At the r²SCAN + one-dimensional multiphonon theory with HSE06 coupling level, the Hf-vacancy pair (Hf_{Si}–V_{N}) in β-Si3N4 (N site with 3 Si ligands, mean bond length 1.73 Å, net spin moment 0 μB when the charge is +1 and 1 μB when it is 0) (remark: other routes probably dominate; such values missed their lab check badly, and real capture can be far faster) shows a hole trapping cross-section at 300 K, direct multiphonon mechanism, trap charge 0 before capture of 8.4e-19 cm². According to rev-vdW-DF2, F loss from SiFI3* to give SiI3* and F* on Si-terminated C49-TiSi2(021) (a axis shortest, b axis longest) (remark: not checked against measurements; the surface itself rearranges; an adsorbate has partly split) has a Δ_rE for separately adsorbed species of -1.16 eV. According to HSE06 on r²SCAN geometries, an O atom (bonded to 4 In at 2.18 to 2.26 Å) in non-crystalline In–Ga–Zn oxide with [In]:[Ga]:[Zn] = 3:1:1 (defect-free, melt-quenched sample 7) (remark: such values missed their lab check; a learned potential made the glass; the sign means little, as η is near 1) has a C_Q (e²qQ/h) of ¹⁷O of 2.11 MHz. According to r2SCAN, diffusion of the N vacancy along the Σ5 (310)[001] symmetric tilt grain boundary in rock-salt TiN (remark: not checked against measurements) has an E_m along [001] of 2.56 eV, an E_m along [1-30] of 2.51 eV, a lowest-direction migration energy relative to bulk of -1.27 eV and a migration barrier in the easiest direction minus the bulk's, plus the segregation energy of -1.63 eV. According to PBEsol, randomly distributed Ti vacancies in Ti5Si3 (space group P63/mcm, No. 193) (10% Ti-site defects, equivalent to 6.2 in every 100 lattice sites, spins initialized ferromagnetically) (remark: relaxed without spin) has a N(E_F) of 0.64 states/(eV atom). At the PBEsol on HSE06 geometries level, the Ge-Sr pair (Ge_{Zr}–Sr_{Zr}) in baddeleyite (ZrO2) (charge -1, spin 1/2, about C1 symmetry, nucleus: Sr with 7 O at 2.29 to 2.57 Å, part of the defect, 4.45 Å from the atom with the most spin) (remark: this charge is never the stable one) shows a spin-up minus spin-down electron count in the atom's Voronoi cell of 0.009 electrons. At the TASK on r²SCAN+rVV10 geometries level, a short-circuited Ru(0001)/HfO2(111)/Ru(0001) capacitor with a polar Pca2_1 film (6 cation planes thick, hcp Ru strained to fit the film, abrupt single-domain model, polarization counted from cubic fluorite, with 1/2 N added for each outermost cation at its top interface, polarized away from the top interface) (remark: not checked against measurements) shows an electric field in the film perpendicular to the interfaces (positive in the polarisation direction) of -1.4 MV/cm. According to r²SCAN with half a core hole, an O atom (neighbours Ga at 1.86 Å (which has 4 O), Zn at 1.97 Å (4 O), Zn at 2.01 Å (4 O), Zn at 2.34 Å (4 O); 1.54 Å from the defect) at an O vacancy (charge +2; the missing O was bonded to 2 Ga and 2 Zn; nearest metals Zn at 1.6 Å, Zn at 2.1 Å, Ga at 2.4 Å, Ga at 2.9 Å and Zn at 3.1 Å) in non-crystalline Ga-Zn oxide of metal composition Ga:Zn = 1:2 (remark: such values missed their lab check; a learned potential made the glass; includes a lasting rearrangement of the glass) has a defect-induced shift of the same atom's O K-edge onset of 0.64 eV and a centre-of-gravity shift of the O K-edge absorption spectrum with respect to the same atom in the defect-free cell of -0.19 eV. According to r²SCAN-D4/SMD//B3LYP-D4, the wet chemical oxidation of the Si-Si bond of SiF3-SiH2SiH3 (Si cluster model) with aqueous H2O2 (3 additional explicit water molecules, 1 M etchant, stepwise oxidation) (remark: this method missed its lab check) has a G_rel of the reactant complex (RC) at 25 °C, with the infinitely separated reactants set to zero of 24.9 kJ mol⁻¹, a G_rel of the 1st TS (forming Si–O bond, 25 °C, zero at separated reactants) of 25.2 kJ mol⁻¹, a Gibbs free energy of the first intermediate (adduct) relative to the separated reactants at 25 °C of 19.2 kJ mol⁻¹, a G(INT2, adduct) − G(separated reactants) at 25 °C of 15.5 kJ mol⁻¹, a TS3 ΔG relative to infinitely separated reactants, Si-O bond formation, Si-Si bond cleavage, O-O bond cleavage and H transfer, 25 °C of 9.8 kJ mol⁻¹ and a Gibbs free energy of the product complex relative to the separated reactants at 25 °C of -514.0 kJ mol⁻¹. According to r²SCAN on HSE06 geometries, a pair made of a vanadium dopant on a Si site and an interstitial H atom in 4H-SiC (space group P63mc, No. 186) (4H polytype, charge -1, spin 1/2, on the hexagonal site of Si, about Cs symmetry, nucleus: C with 3 Si at 1.85 Å and 1 V at 2.07 Å, 2.07 Å from the atom with the most spin) has a spin-up minus spin-down electron count in the atom's Voronoi cell of 0.008 electrons. At the optB88-vdW//rev-vdW-DF2 level, Cu(iPr-amd) adsorbed on Al/Cu-terminated θ-CuAl2(101) (iPr-amd: N,N'-diisopropylacetamidinate) (remark: the same calculation in rev-vdW-DF2 missed its lab check) shows an energy of adsorption (negative = exothermic) of -4.53 eV and a formation energy taking Cu(s), CH4(g), NH3(g) and H2(g) as the reference states of 4.93 eV. At the rev-vdW-DF2 level, H2* → 2 H* on PF3-precovered Mo(110) (3.6 PF3/nm²) (simulation cell of 1.12 nm² in the surface plane) shows a H···H distance in the TS, breaking bond of 1.03 Å, an imaginary frequency of the transition state (magnitude, rigid slab) of 611 cm^-1, a transition-state net Bader charge of the adsorbate of -0.28 e and a zero-point energy correction to the forward activation energy of -0.09 eV.